First-principles data

compound  functional  remark  minimum energy thermochemically required for the reaction at 0 K [eV]
the gas-phase dissociative electron attachment e⁻ + RhBr(CO) → RhBr⁻ + CO  r²SCAN-D4//ωB97X-D3(BJ)  not checked against measurements  0.61